Relaxed structures from a DFT study of these cases:
- a Si dangling bond (backed by two C and one N) with B in place of the Si near the interface of nitrided SiO2 on 4H-SiC(11-20)
- a Si dangling bond (backed by two C and one N) near the interface of nitrided SiO2 on 4H-SiC(11-20)

They can include metastable forms and reference structures, such as a clean host or a free molecule. Learned potentials proposed many of the starting structures, and made any amorphous part.

A periodic cell (BC68H3N12O60Si106, charge +1, net moment 1 μB), relaxed in r2SCAN:
250
Lattice="10.6618 0 0 0 10.0772 0 0.2082 1.0451 27.3764" pbc="T T T"
Si 2.58 0.215 0.595
C 2.553 2.217 0.625
Si 8.009 0.412 0.701
Si 9.986 5.304 0.675
Si 6.193 7.828 0.697
C 6.295 9.7 0.688
Si 6.226 2.86 0.77
Si 4.579 5.311 0.773
Si 0.944 7.826 0.752
N 0.986 9.585 0.837
N 7.823 2.162 0.892
N 0.898 4.463 0.903
N 6.197 4.614 0.886
N 4.621 7.057 0.912
N 10.042 7.073 0.893
B 1.106 2.963 1.037
C 0.09 2.171 2.036
Si 0.082 0.26 2.131
Si 8.92 2.785 2.132
C 8.934 4.663 2.115
C 7.211 7.178 2.137
Si 8.996 7.788 2.148
C 3.6 9.679 2.119
C 8.968 9.709 2.133
Si 5.364 0.271 2.183
C 5.327 2.152 2.246
Si 3.563 2.765 2.218
C 3.598 4.654 2.235
Si 1.836 5.259 2.196
Si 7.164 5.292 2.173
C 1.876 7.143 2.208
Si 3.64 7.769 2.198
Si 2.718 0.23 3.704
Si 8.073 0.25 3.709
C 2.691 2.129 3.743
C 8.076 2.153 3.723
Si 0.918 2.765 3.715
Si 6.271 2.773 3.747
C 0.937 4.651 3.75
C 6.293 4.668 3.749
Si 9.82 5.288 3.71
C 9.831 7.187 3.736
Si 0.958 7.8 3.737
Si 6.305 7.809 3.717
C 0.936 9.698 3.722
C 6.285 9.699 3.714
Si 4.501 5.29 3.76
C 4.521 7.19 3.761
Si 0.063 0.242 5.267
Si 5.399 0.247 5.26
C 0.047 2.136 5.262
C 5.388 2.143 5.283
Si 3.601 2.761 5.277
Si 8.933 2.767 5.27
C 3.611 4.651 5.29
C 8.944 4.656 5.264
Si 1.828 5.285 5.279
Si 7.165 5.292 5.277
C 1.844 7.18 5.278
C 7.177 7.184 5.266
Si 3.626 7.808 5.284
Si 8.954 7.808 5.272
C 3.616 9.695 5.26
C 8.945 9.694 5.264
C 2.721 2.14 6.821
C 8.053 2.143 6.818
Si 0.939 2.764 6.808
Si 6.271 2.769 6.817
C 0.947 4.651 6.819
C 6.281 4.657 6.82
Si 4.497 5.286 6.823
Si 9.83 5.287 6.807
C 4.508 7.181 6.825
C 9.839 7.18 6.811
Si 0.956 7.805 6.815
Si 6.287 7.808 6.807
C 0.949 9.693 6.818
C 6.28 9.694 6.805
Si 2.728 10.325 6.81
Si 8.061 10.326 6.808
C 1.845 7.178 8.348
C 7.176 7.181 8.341
Si 5.395 10.328 8.346
C 5.387 2.143 8.351
C 10.719 2.138 8.352
Si 3.605 2.766 8.366
Si 8.938 2.765 8.36
C 3.614 4.654 8.36
C 8.946 4.652 8.352
Si 1.832 5.284 8.357
Si 7.166 5.289 8.355
Si 3.623 7.807 8.365
Si 8.954 7.804 8.352
C 3.614 9.695 8.356
C 8.949 9.692 8.35
Si 0.065 10.323 8.367
C 2.719 2.141 9.912
C 8.051 2.141 9.903
Si 0.936 2.759 9.902
Si 6.27 2.77 9.889
C 0.947 4.648 9.894
C 6.282 4.657 9.893
Si 4.502 5.287 9.898
Si 9.828 5.28 9.897
C 4.516 7.183 9.902
C 9.846 7.175 9.882
Si 0.964 7.801 9.893
Si 6.295 7.807 9.886
C 0.953 9.69 9.917
C 6.285 9.694 9.875
Si 2.732 10.322 9.911
Si 8.064 10.325 9.899
C 10.713 2.133 11.438
C 5.39 2.153 11.419
C 8.933 4.645 11.441
C 3.628 4.662 11.433
Si 1.839 5.272 11.431
Si 7.157 5.29 11.437
C 1.858 7.178 11.411
C 7.186 7.186 11.412
Si 8.974 7.804 11.427
C 8.95 9.695 11.436
Si 5.407 10.329 11.416
Si 3.598 2.77 11.46
Si 8.927 2.751 11.462
Si 3.64 7.805 11.454
C 3.619 9.701 11.454
Si 10.727 10.314 11.48
C 6.302 9.697 12.948
C 8.029 2.131 13.036
C 2.676 2.15 13.037
Si 0.9 2.726 13.013
Si 6.259 2.776 12.981
C 0.94 4.63 12.974
C 6.275 4.665 13.011
Si 4.49 5.294 13
Si 9.851 5.286 12.96
C 4.562 7.177 13.015
C 9.897 7.175 12.953
Si 1.004 7.794 12.977
Si 6.328 7.803 12.978
Si 2.715 10.343 13.011
Si 8.078 10.304 13.013
C 0.959 9.682 13.076
N 2.024 7.109 14.234
N 10.583 2.008 14.321
N 5.233 2.145 14.253
N 3.5 4.63 14.308
N 7.334 7.141 14.27
N 9.021 9.582 14.341
Si 1.891 5.374 14.415
Si 8.944 7.82 14.442
Si 5.359 10.459 14.378
Si 9 2.771 14.539
Si 3.652 2.878 14.476
C 9.005 4.672 14.543
Si 7.247 5.381 14.468
Si 3.598 7.826 14.487
C 3.66 9.692 14.483
Si 10.61 10.334 14.575
H 3.154 10.046 15.392
O 6.365 10.107 15.578
O 0.925 5.155 15.726
O 9.657 7.113 15.743
H 8.415 2.266 15.8
O 6.456 4.93 15.799
Si 9.986 5.501 15.923
O 4.186 7.318 15.908
O 3.146 2.524 15.995
O 0.446 9.899 16.084
O 4.154 4.681 17.121
Si 5.738 5.048 17.228
Si 6.402 10.012 17.166
Si 3.334 3.321 17.42
O 9.533 5.051 17.405
Si 4.642 7.594 17.437
O 5.135 9.122 17.616
O 7.777 9.326 17.591
Si 0.535 9.967 17.727
O 6.416 1.414 17.76
O 5.848 6.564 17.759
O 0.398 1.439 18.131
O 1.897 3.575 18.081
O 6.411 3.995 18.241
O 1.96 9.423 18.26
O 4.223 2.499 18.504
O 3.432 7.33 18.469
O 10.08 9.137 18.571
Si 5.832 2.562 18.71
Si 0.942 2.662 19.021
Si 9.863 5.018 18.991
Si 8.526 9.273 19.018
O 0.426 6.04 19.307
Si 2.746 8.503 19.346
O 10.312 3.532 19.44
O 7.881 8.017 19.802
O 8.605 5.487 19.905
O 8.266 10.585 19.942
O 3.938 9.316 20.066
O 6.308 2.326 20.217
O 1.811 2.17 20.287
O 1.783 7.901 20.5
Si 0.655 6.78 20.736
Si 8.424 6.856 20.776
Si 7.205 1.201 20.96
O 9.896 7.394 21.228
Si 4.557 9.787 21.477
O 6.142 10.147 21.453
O 3.743 1.049 21.845
Si 2.345 1.837 21.762
O 1.032 5.697 21.889
O 7.463 6.614 22.044
O 8.047 1.96 22.12
O 1.171 0.964 22.474
O 4.308 8.594 22.542
O 9.655 4.127 22.625
O 2.623 3.161 22.659
Si 8.312 3.278 23.032
O 6.984 4.214 22.96
Si 10.818 5.16 23.146
Si 6.837 5.795 23.309
O 5.304 6.316 23.58
Si 4.96 7.901 23.842
O 10.164 6.389 23.941
O 6.431 8.525 24.035
Si 1.004 10.834 24.067
Si 2.255 3.392 24.216
O 1.141 4.54 24.258
O 10.114 10.681 24.423
O 1.914 9.596 24.53
O 8.591 2.782 24.559
O 7.696 5.978 24.686
O 1.581 2.06 24.841
O 7.558 10.517 25.04
O 3.517 3.765 25.136
Si 9.113 6.645 25.118
O 8.903 8.247 25.109
O 4.054 8.284 25.147
Si 8.895 1.328 25.18
Si 7.443 8.924 25.199
Si 2.872 9.209 25.767
O 9.601 6.065 26.561
O 6.883 8.39 26.616
O 3.373 10.55 26.617
Si 3.921 4.049 26.664
O 9.182 1.339 26.77
O 1.933 8.368 26.795
O 5.47 3.489 26.879
O 4.057 5.677 26.858
H 5.961 11.084 27.172

A periodic cell (BC68H3N12O60Si106, charge +2), relaxed in r2SCAN:
250
Lattice="10.6618 0 0 0 10.0772 0 0.2082 1.0451 27.3764" pbc="T T T"
Si 2.57 0.214 0.584
C 2.543 2.218 0.621
Si 8.002 0.413 0.693
Si 9.97 5.31 0.663
Si 0.936 7.827 0.745
Si 6.185 7.83 0.69
C 6.286 9.702 0.685
Si 6.215 2.862 0.762
Si 4.567 5.316 0.764
N 0.978 9.584 0.838
N 7.811 2.163 0.892
N 0.885 4.46 0.909
N 6.184 4.616 0.887
N 4.613 7.059 0.913
N 10.034 7.074 0.894
B 1.097 2.962 1.034
C 0.081 2.17 2.038
Si 0.074 0.259 2.128
Si 8.909 2.786 2.127
C 8.927 4.663 2.113
C 7.201 7.18 2.137
Si 8.987 7.791 2.145
C 3.59 9.68 2.118
C 8.958 9.71 2.132
Si 5.356 0.272 2.178
C 5.318 2.152 2.244
Si 3.55 2.765 2.21
C 3.589 4.655 2.235
Si 1.828 5.264 2.192
Si 7.153 5.296 2.167
C 1.866 7.143 2.209
Si 3.633 7.772 2.194
Si 2.713 0.23 3.702
Si 8.067 0.251 3.707
C 2.685 2.129 3.744
C 8.068 2.153 3.723
Si 0.909 2.763 3.711
Si 6.261 2.774 3.744
C 6.287 4.668 3.749
Si 9.811 5.291 3.704
C 9.823 7.187 3.736
Si 0.951 7.801 3.737
Si 6.298 7.811 3.715
C 0.928 9.697 3.724
C 6.277 9.7 3.713
C 0.928 4.649 3.752
Si 4.492 5.293 3.755
C 4.513 7.19 3.761
Si 0.059 0.242 5.269
Si 5.395 0.248 5.261
C 0.042 2.136 5.265
C 5.383 2.143 5.284
Si 3.594 2.761 5.275
Si 8.926 2.768 5.267
C 3.607 4.65 5.291
C 8.94 4.656 5.265
Si 1.823 5.286 5.277
Si 7.159 5.294 5.274
C 1.839 7.179 5.279
C 7.172 7.184 5.266
Si 3.622 7.81 5.286
Si 8.949 7.809 5.273
C 3.61 9.695 5.261
C 8.939 9.694 5.265
C 2.718 2.139 6.824
C 8.051 2.143 6.82
Si 0.936 2.764 6.808
Si 6.267 2.77 6.816
C 0.945 4.65 6.822
C 6.28 4.657 6.821
Si 4.494 5.287 6.822
Si 9.827 5.288 6.805
C 4.505 7.18 6.827
C 9.837 7.179 6.812
Si 0.954 7.806 6.82
Si 6.285 7.809 6.81
C 0.946 9.692 6.82
C 6.277 9.694 6.805
Si 2.727 10.325 6.815
Si 8.058 10.327 6.811
C 1.846 7.176 8.35
C 7.176 7.179 8.342
C 5.388 2.142 8.354
C 10.72 2.137 8.357
Si 3.604 2.766 8.367
Si 8.937 2.765 8.361
C 3.616 4.653 8.362
C 8.948 4.651 8.354
Si 1.833 5.283 8.358
Si 7.166 5.289 8.354
Si 3.624 7.807 8.372
Si 8.955 7.805 8.357
C 3.614 9.694 8.358
C 8.949 9.691 8.352
Si 0.066 10.323 8.374
Si 5.396 10.328 8.351
C 2.724 2.139 9.916
C 8.055 2.139 9.907
Si 0.94 2.758 9.905
Si 6.272 2.769 9.891
C 0.952 4.646 9.897
C 6.287 4.656 9.895
Si 4.505 5.286 9.9
Si 9.831 5.277 9.899
C 4.519 7.181 9.905
C 9.85 7.172 9.884
Si 0.967 7.801 9.902
Si 6.299 7.806 9.892
C 0.957 9.688 9.92
C 6.288 9.692 9.877
Si 2.736 10.322 9.919
Si 8.066 10.325 9.906
C 10.721 2.131 11.443
C 5.398 2.151 11.422
C 8.941 4.643 11.444
C 3.636 4.66 11.436
Si 1.845 5.268 11.436
Si 7.162 5.286 11.441
C 1.864 7.175 11.415
C 7.192 7.182 11.414
Si 8.98 7.802 11.436
C 8.957 9.691 11.437
Si 5.413 10.329 11.424
Si 8.933 2.749 11.466
Si 3.603 2.768 11.465
Si 3.648 7.803 11.465
C 3.624 9.698 11.459
Si 10.735 10.313 11.491
C 2.687 2.149 13.041
C 8.039 2.128 13.039
Si 0.91 2.723 13.021
Si 6.267 2.773 12.986
C 0.95 4.628 12.979
C 6.285 4.662 13.013
Si 4.498 5.291 13.007
Si 9.858 5.282 12.968
C 4.569 7.174 13.019
C 9.906 7.171 12.955
Si 1.013 7.793 12.989
Si 6.337 7.8 12.987
C 6.311 9.692 12.95
Si 2.725 10.343 13.023
Si 8.084 10.304 13.023
C 0.967 9.679 13.08
N 2.036 7.106 14.236
N 10.594 2.005 14.325
N 5.244 2.141 14.255
N 3.51 4.627 14.31
N 7.345 7.137 14.272
N 9.034 9.577 14.34
Si 1.903 5.37 14.425
Si 5.371 10.457 14.39
Si 9.011 2.768 14.547
Si 3.664 2.876 14.487
C 9.016 4.669 14.548
Si 7.255 5.375 14.478
Si 3.61 7.824 14.501
Si 8.952 7.815 14.456
C 3.67 9.69 14.49
Si 10.623 10.333 14.59
H 3.17 10.043 15.404
O 6.384 10.097 15.577
O 0.935 5.153 15.73
O 9.671 7.109 15.747
H 8.424 2.255 15.802
O 6.462 4.925 15.802
Si 9.996 5.495 15.937
O 4.2 7.312 15.912
O 3.154 2.519 15.998
O 0.456 9.888 16.088
O 4.162 4.674 17.12
Si 5.745 5.041 17.238
Si 6.416 10.008 17.171
Si 3.341 3.316 17.43
O 9.536 5.043 17.41
Si 4.653 7.59 17.447
O 5.147 9.118 17.612
O 7.793 9.325 17.59
Si 0.544 9.961 17.737
O 6.423 1.414 17.75
O 5.859 6.559 17.762
O 0.4 1.436 18.122
O 1.9 3.569 18.08
O 6.42 3.988 18.244
O 1.971 9.421 18.262
O 4.231 2.492 18.508
O 3.438 7.325 18.469
O 10.09 9.128 18.575
Si 5.841 2.554 18.714
Si 0.944 2.654 19.02
Si 9.865 5.01 19.001
Si 8.536 9.265 19.024
O 0.427 6.034 19.309
O 10.314 3.523 19.441
Si 2.752 8.497 19.351
O 7.884 8.007 19.797
O 8.605 5.478 19.908
O 8.273 10.576 19.946
O 3.948 9.308 20.066
O 6.316 2.313 20.218
O 1.814 2.154 20.281
O 1.785 7.897 20.5
Si 0.657 6.776 20.738
Si 8.425 6.85 20.777
Si 7.211 1.19 20.966
O 9.896 7.388 21.229
Si 4.561 9.782 21.48
O 6.148 10.137 21.459
O 3.747 1.045 21.843
Si 2.346 1.828 21.757
O 1.033 5.692 21.889
O 7.46 6.612 22.043
O 8.05 1.951 22.126
O 1.173 0.954 22.47
O 4.302 8.593 22.547
O 9.649 4.127 22.623
O 2.617 3.156 22.651
Si 8.308 3.275 23.03
O 6.978 4.208 22.958
Si 10.816 5.154 23.142
Si 6.831 5.788 23.303
O 5.301 6.311 23.582
Si 4.957 7.895 23.84
O 10.167 6.385 23.942
O 6.425 8.523 24.038
Si 1.002 10.826 24.061
Si 2.248 3.384 24.206
O 1.131 4.528 24.259
O 10.113 10.679 24.424
O 1.903 9.583 24.532
O 8.587 2.783 24.561
O 7.691 5.974 24.683
O 1.588 2.048 24.839
O 3.509 3.765 25.13
Si 9.107 6.642 25.106
O 8.9 8.244 25.111
O 7.555 10.515 25.051
Si 8.893 1.329 25.175
O 4.052 8.275 25.152
Si 7.441 8.922 25.196
Si 2.867 9.2 25.761
O 9.591 6.063 26.558
O 6.882 8.386 26.617
O 3.366 10.542 26.618
Si 3.911 4.052 26.652
O 9.18 1.344 26.771
O 1.931 8.362 26.799
O 5.458 3.491 26.877
O 4.041 5.678 26.858
H 5.955 11.084 27.166

A periodic cell (BC68H3N12O60Si106, charge -2), relaxed in r2SCAN:
250
Lattice="10.6618 0 0 0 10.0772 0 0.2082 1.0451 27.3764" pbc="T T T"
Si 2.587 0.223 0.603
C 2.607 2.146 0.585
Si 7.993 0.414 0.739
Si 9.991 5.314 0.689
Si 6.175 7.828 0.724
C 6.284 9.697 0.708
Si 6.207 2.844 0.808
Si 4.577 5.292 0.801
Si 0.936 7.816 0.793
N 0.985 9.583 0.839
N 7.814 2.155 0.898
N 0.864 4.549 0.863
N 6.202 4.607 0.89
N 4.611 7.054 0.901
N 10.013 7.096 0.891
B 1.244 3.048 1.303
Si 0.074 0.272 2.139
C 0.043 2.142 2.066
Si 8.938 2.768 2.141
C 8.926 4.659 2.124
C 7.199 7.169 2.146
C 3.599 9.659 2.126
C 8.958 9.696 2.146
Si 5.341 0.293 2.202
Si 3.401 2.8 2.202
C 3.618 4.679 2.248
Si 1.813 5.146 2.198
Si 7.163 5.275 2.187
C 1.871 7.117 2.221
Si 3.62 7.752 2.207
Si 8.983 7.786 2.16
C 5.289 2.163 2.264
Si 0.987 2.803 3.575
Si 2.716 0.218 3.712
Si 8.068 0.252 3.717
C 8.067 2.149 3.734
Si 6.26 2.761 3.743
Si 9.827 5.279 3.72
C 9.824 7.183 3.742
Si 0.961 7.784 3.731
Si 6.294 7.803 3.724
C 0.934 9.68 3.728
C 6.281 9.694 3.726
C 2.712 2.083 3.785
C 0.919 4.672 3.788
C 6.291 4.66 3.764
Si 4.504 5.28 3.76
C 4.519 7.181 3.772
Si 5.392 0.241 5.262
Si 0.067 0.263 5.255
C 0.067 2.143 5.256
C 5.39 2.134 5.298
Si 3.603 2.742 5.271
Si 8.964 2.755 5.259
C 3.608 4.639 5.299
C 8.939 4.648 5.275
Si 1.823 5.275 5.278
Si 7.171 5.276 5.279
C 1.847 7.173 5.292
C 7.178 7.176 5.276
Si 3.622 7.795 5.286
Si 8.953 7.804 5.267
C 3.618 9.673 5.275
C 8.948 9.69 5.272
C 2.721 2.132 6.834
C 8.057 2.137 6.825
Si 0.94 2.752 6.784
Si 6.282 2.76 6.81
C 0.947 4.644 6.833
C 6.279 4.649 6.831
Si 4.501 5.272 6.818
Si 9.839 5.277 6.797
C 4.51 7.168 6.837
C 9.84 7.174 6.818
Si 0.955 7.801 6.805
Si 6.284 7.798 6.801
C 0.949 9.687 6.823
C 6.282 9.686 6.814
Si 2.724 10.318 6.802
Si 8.061 10.323 6.8
Si 8.945 2.756 8.35
Si 1.834 5.273 8.349
Si 7.17 5.28 8.347
C 7.177 7.174 8.349
Si 8.953 7.797 8.34
Si 5.392 10.32 8.336
C 5.386 2.137 8.359
C 10.72 2.134 8.361
Si 3.606 2.758 8.355
C 3.611 4.646 8.369
C 8.945 4.646 8.358
C 1.843 7.172 8.356
Si 3.619 7.797 8.354
C 3.614 9.687 8.363
C 8.949 9.686 8.356
Si 0.064 10.32 8.352
C 2.717 2.134 9.919
C 8.049 2.135 9.909
Si 0.936 2.752 9.889
Si 6.271 2.761 9.88
C 0.944 4.642 9.901
C 6.279 4.651 9.899
Si 4.503 5.279 9.887
Si 9.829 5.273 9.886
C 4.516 7.177 9.908
C 9.845 7.169 9.888
Si 0.962 7.794 9.879
Si 6.293 7.8 9.873
C 0.952 9.684 9.922
C 6.284 9.688 9.881
Si 2.728 10.315 9.898
Si 8.062 10.318 9.884
C 5.387 2.147 11.425
C 10.709 2.129 11.443
Si 8.925 2.745 11.45
Si 3.597 2.764 11.447
C 8.929 4.64 11.446
C 3.624 4.657 11.438
Si 1.837 5.266 11.419
Si 7.156 5.284 11.426
C 1.855 7.174 11.416
C 7.183 7.181 11.416
Si 3.636 7.798 11.44
Si 8.971 7.798 11.413
C 8.946 9.69 11.44
Si 5.404 10.322 11.402
C 3.616 9.695 11.457
Si 10.723 10.308 11.463
Si 9.848 5.282 12.948
C 2.67 2.143 13.041
C 8.023 2.125 13.041
Si 0.894 2.72 13.003
Si 6.254 2.769 12.973
C 0.935 4.625 12.978
C 6.27 4.659 13.016
Si 4.485 5.288 12.99
C 4.559 7.171 13.02
C 9.894 7.169 12.956
Si 1.001 7.787 12.964
Si 6.325 7.796 12.966
C 6.298 9.692 12.951
Si 2.711 10.335 12.997
Si 8.076 10.297 12.999
C 0.956 9.676 13.08
N 2.016 7.106 14.242
N 10.58 2.005 14.329
N 5.229 2.142 14.263
N 3.497 4.626 14.317
N 7.328 7.139 14.277
N 9.013 9.579 14.35
Si 1.885 5.369 14.404
Si 8.943 7.816 14.427
Si 5.351 10.454 14.362
Si 8.994 2.763 14.529
Si 3.644 2.872 14.461
C 9 4.668 14.544
Si 7.244 5.38 14.455
Si 3.592 7.82 14.474
C 3.654 9.686 14.481
Si 10.602 10.329 14.558
H 3.145 10.043 15.386
O 6.343 10.106 15.584
O 0.923 5.155 15.731
O 9.647 7.111 15.747
H 8.418 2.275 15.803
O 6.461 4.936 15.806
Si 9.982 5.5 15.907
O 4.171 7.327 15.918
O 3.141 2.525 15.997
O 0.435 9.908 16.09
O 4.148 4.687 17.133
Si 5.733 5.052 17.221
Si 6.392 10.015 17.162
Si 3.328 3.323 17.41
O 9.541 5.058 17.406
Si 4.633 7.598 17.437
O 5.137 9.121 17.639
O 7.772 9.338 17.591
Si 0.527 9.974 17.72
O 6.409 1.414 17.769
O 5.836 6.565 17.769
O 1.898 3.579 18.091
O 0.403 1.442 18.152
O 6.4 4 18.244
O 1.947 9.419 18.265
O 4.215 2.501 18.501
O 3.431 7.337 18.485
O 10.072 9.151 18.577
Si 5.822 2.565 18.709
Si 0.947 2.667 19.037
Si 9.869 5.027 18.987
Si 8.517 9.282 19.017
O 0.431 6.045 19.318
O 10.313 3.541 19.443
Si 2.737 8.51 19.354
O 7.873 8.022 19.793
O 8.608 5.498 19.897
O 8.252 10.591 19.945
O 3.919 9.338 20.07
O 6.295 2.332 20.216
O 1.81 2.185 20.307
O 1.776 7.904 20.509
Si 0.646 6.785 20.752
Si 8.416 6.864 20.774
Si 7.193 1.21 20.968
O 9.885 7.414 21.217
O 6.129 10.153 21.448
Si 4.54 9.795 21.491
O 3.741 1.067 21.848
Si 2.336 1.854 21.794
O 1.009 5.707 21.904
O 7.443 6.621 22.023
O 8.039 1.974 22.113
O 1.17 0.968 22.486
O 4.289 8.591 22.531
O 9.652 4.123 22.625
O 2.62 3.179 22.674
O 6.978 4.226 22.928
Si 8.303 3.287 23.044
Si 10.805 5.16 23.177
Si 6.816 5.803 23.301
O 5.278 6.317 23.534
O 10.127 6.383 23.947
Si 4.921 7.892 23.852
O 6.382 8.53 24.043
Si 0.998 10.842 24.093
Si 2.276 3.408 24.255
O 1.143 4.546 24.263
O 10.099 10.723 24.411
O 1.893 9.591 24.53
O 8.566 2.793 24.561
O 7.668 5.987 24.664
O 1.591 2.069 24.839
O 8.861 8.262 25.043
O 7.537 10.53 24.976
O 3.552 3.784 25.127
Si 9.077 6.663 25.138
O 3.988 8.241 25.125
Si 8.87 1.335 25.198
Si 7.409 8.944 25.203
Si 2.833 9.187 25.799
O 9.525 6.103 26.57
O 6.878 8.418 26.616
O 3.37 10.509 26.609
Si 3.939 4.003 26.704
O 9.141 1.312 26.771
O 1.877 8.355 26.791
O 5.511 3.478 26.861
O 4.076 5.644 26.87
H 5.946 11.091 27.198
